cubic Ba2PtTiO6 [Fm-3m, cubic], (210) slab
functional: r2SCAN
work function φ: 4.2 eV

AlZrTe [P4/nmm], (001) surface
functional: r2SCAN+rVV10
work function φ: 4.8 eV

orthorhombic ErPt [Cmcm, orthorhombic], (112) slab
functional: r2SCAN
work function φ: 3.5 eV

cubic Sc2RePt [Fm-3m, cubic], (311) slab
functional: r2SCAN+rVV10
work function φ: 3.5 eV

NiBe [Pm-3m], (110) surface, no spin
functional: PBE
work function φ: 5.2 eV

C15 Laves phase BaPd2, (111) slab
functional: r2SCAN+rVV10
work function φ: 2.3 eV

orthorhombic ReIr [Pmma, orthorhombic], (001) slab
functional: PBE
work function φ: 5.1 eV

tetragonal lead diselenide (PbSe2) [I4/mcm, tetragonal], (112) slab
functional: r2SCAN+rVV10
work function φ: 4.5 eV

monoclinic osmium digermanide (OsGe2) [C2/m, monoclinic], (20-1) slab
functional: r2SCAN+rVV10
work function φ: 5.0 eV

CuSe2 [Pnnm], (010) surface
functional: r2SCAN
work function φ: 5.2 eV

α-tungsten monoboride, (110) slab
functional: r2SCAN
work function φ: 4.7 eV

fcc lanthanum [Fm-3m, cubic], (111) slab
functional: r2SCAN
work function φ: 3.2 eV
lab value: La (P63/mmc): work function 3.3 eV (value at 0 K)

tetragonal Os2AlB2 [I4/mmm, tetragonal], (105) slab
functional: PBE
work function φ: 4.8 eV

fluorite-type PtIn2, (110) slab
functional: r2SCAN+rVV10
work function φ: 4.5 eV

ThBi2 [P4/nmm], (111) surface
functional: r2SCAN+rVV10
work function φ: 4.1 eV

Er2Pt [Fm-3m], (311) surface
functional: r2SCAN
work function φ: 3.0 eV

WSi [P4/nmm], (102) surface
functional: PBE
work function φ: 4.5 eV

tetragonal KIrP [P4/nmm, tetragonal], (001) slab
functional: r2SCAN+rVV10
work function φ: 2.6 eV

rhombohedral BaPt3 [R-3m, rhombohedral], (0001) slab
functional: r2SCAN
work function φ: 1.6 eV

tetragonal CsLu2In8 [P4/mmm, tetragonal], (001) slab
functional: PBE
work function φ: 1.3 eV

Mg3Au [P63/mmc], (20-23) surface
functional: r2SCAN
work function φ: 3.6 eV

tetragonal ThAsS [P4/nmm, tetragonal], (001) slab
functional: r2SCAN+rVV10
work function φ: 3.5 eV

millerite (nickel monosulfide), (11-20) slab, spin polarization neglected
functional: PBE
work function φ: 5.5 eV

tetragonal Y2SbTe [P4/mmm, tetragonal], (110) slab
functional: r2SCAN
work function φ: 3.2 eV

orthorhombic MoPt [Pmma, orthorhombic], (101) slab
functional: PBE
work function φ: 4.4 eV

tetragonal SrAgSb [P4/nmm, tetragonal], (001) slab
functional: r2SCAN+rVV10
work function φ: 2.2 eV

KHf4Os3Au2 [P4/mmm], (001) surface
functional: r2SCAN
work function φ: 2.3 eV

orthorhombic Ag7Sb [Pmmn, orthorhombic], (001) slab
functional: r2SCAN
work function φ: 4.3 eV

hexagonal CaMgNi [P-62m, hexagonal], (10-10) slab, spin polarization neglected
functional: r2SCAN
work function φ: 2.7 eV

tetragonal BaLa3Sn2 [P4/nmm, tetragonal], (001) slab
functional: PBE
work function φ: 1.8 eV

orthorhombic DyMnSi [Pnma, orthorhombic], (101) slab
functional: r2SCAN
work function φ: 3.1 eV

GaZrTe [P4/nmm], (001) surface
functional: r2SCAN+rVV10
work function φ: 4.9 eV